First-principles data

compound; space group; system; theory; remark; result
RbCsSbF₅; Amm2, #38; biaxial ε_∥ = +1.6%, (100) plane; r²SCAN; -; "maximum distance from Rb to its first-shell neighbors 3.443 Å; out-of-plane strain ε_⊥ for the (100) orientation -1.341 %"
RbHS; Cmcm, #63; -; r²SCAN; -; maximum distance from Rb to its first-shell neighbors 3.909 Å
K3RbGe2As4; Cm; -2% uniaxial strain along [100]; r²SCAN; -; "maximum distance from Rb to its first-shell neighbors 3.668 Å; mean transverse strain ε_trans 0.494 %"
CsRb5Au2Br4; C2/m; -1% biaxial strain in the (001) plane; r²SCAN; -; "maximum distance from Rb to its first-shell neighbors 3.513 Å; out-of-plane strain ε_⊥ for the (001) orientation 1.207 %"
RbSnInBr4Cl2; C2; -0.8% biaxial strain in the (001) plane; r²SCAN; -; "maximum distance from Rb to its first-shell neighbors 3.494 Å; out-of-plane strain ε_⊥ for the (001) orientation 1.265 %"
TlK₂RbBr₄; P2/m, #10; biaxial ε_∥ = +2.4%, (001) plane; r²SCAN; -; "maximum distance from Rb to its first-shell neighbors 3.430 Å; out-of-plane strain ε_⊥ for the (001) orientation -2.972 %"
CsRb2NbSe3Te; Cm; +3% uniaxial strain along [010]; HSE; -; maximum distance from Rb to its first-shell neighbors 3.827 Å
RbKCaSnO4; P2/m; -1.5% biaxial strain in the (001) plane; r²SCAN; -; "maximum distance from Rb to its first-shell neighbors 2.892 Å; out-of-plane strain ε_⊥ for the (001) orientation 0.761 %"
RbCu2VS4; Ama2; -; HSE; doubtful: a label or description may not fit the structure that was computed; maximum distance from Rb to its first-shell neighbors 4.308 Å
InRbSe; Cmcm, #63; under uniaxial strain of +2% in the [010] direction; r²SCAN; -; "maximum distance from Rb to its first-shell neighbors 4.421 Å; mean transverse strain ε_trans -0.328 %"
KRbSb₂S₄; C2, #5; biaxial ε_∥ = +0.8%, (001) plane; HSE; -; "maximum distance from Rb to its first-shell neighbors 3.383 Å; out-of-plane strain ε_⊥ for the (001) orientation -0.302 %"
InLi₂RbBr₅Cl; P1, #1; under an applied pressure of 2 GPa; r²SCAN; -; "maximum distance from Rb to its first-shell neighbors 3.340 Å; volume change -10.64 %"
K₃RbN₄F₂; Cm, #8; under an applied pressure of 15 GPa; r²SCAN; -; "maximum distance from Rb to its first-shell neighbors 2.896 Å; volume change -25.93 %"
BiAcRb₂S₄; P2/m, #10; under an applied pressure of 4 GPa; r²SCAN; -; "maximum distance from Rb to its first-shell neighbors 3.293 Å; volume change -8.081 %"
AuKRbAs; P2₁/m, #11; biaxial ε_∥ = -2.25%, (010) plane; r²SCAN; -; "maximum distance from Rb to its first-shell neighbors 4.196 Å; out-of-plane strain ε_⊥ for the (010) orientation 2.464 %"
Al₂RbCsS₄; C2, #5; under uniaxial strain of -2% in the [010] direction; r²SCAN; -; "maximum distance from Rb to its first-shell neighbors 3.716 Å; mean transverse strain ε_trans 0.535 %"
BiLi₂RbBr₃Cl₃; P1, #1; biaxial ε_∥ = +0.5%, (100) plane; r²SCAN; -; "maximum distance from Rb to its first-shell neighbors 3.595 Å; out-of-plane strain ε_⊥ for the (100) orientation -0.364 %"
Cu₂RbCs₃P₂; Pm, #6; biaxial ε_∥ = -1.2%, (100) plane; r²SCAN; -; maximum distance from Rb to its first-shell neighbors 4.020 Å